Simulation summary

1. Au4Mg2SiGeS6Se2 [Cm]: WC electron effective mass 0.39 m_e
2. ordered Mg$_{0.6}$Zn$_{0.2}$Hg$_{0.2}$S$_{0.2}$Te$_{0.8}$ [Cm, no. 8]: r2SCAN electron effective mass 0.18 m_e
3. MoSeTe [P6$_{3}$mc, no. 186], free-standing 2D crystal, 2-layer slab: rev-vdW-DF2 (remark: doubtful) electron effective mass 0.65 m_e
4. ordered Ba$_{0.5}$Sr$_{0.5}$Se$_{0.75}$Te$_{0.25}$ [I4/mmm, no. 139]: PBEsol electron effective mass 0.36 m_e
5. YBi$_{3}$O$_{4}$Se$_{2}$ [Amm2, no. 38]: r2SCAN (remark: doubtful) electron effective mass 0.36 m_e
6. LiZnCl$_{3}$ [Cmc2$_{1}$, no. 36], free-standing 2D crystal, 3-layer slab: r2SCAN+D3(BJ) electron effective mass 0.45 m_e
7. CaAlAsO [P6$_{3}$mc, no. 186]: LDA electron effective mass 0.31 m_e
8. ordered Cd$_{0.25}$Mg$_{0.125}$Zn$_{0.625}$Te [Cm, no. 8]: PBEsol electron effective mass 0.08 m_e
9. MnGeCl$_{4}$ [C2/m, no. 12]: r2SCAN+rVV10 (remark: doubtful) electron effective mass 1.87 m_e
10. ZnVO$_{3}$ [P-1, no. 2]: r2SCAN (remark: doubtful) electron effective mass 4.56 m_e
11. Ba$_{2}$MgF$_{6}$ [P-3m1, no. 164]: optB88-vdW (remark: doubtful) electron effective mass 0.87 m_e
12. CuSiAsS [R3m, no. 160]: HISS electron effective mass 0.26 m_e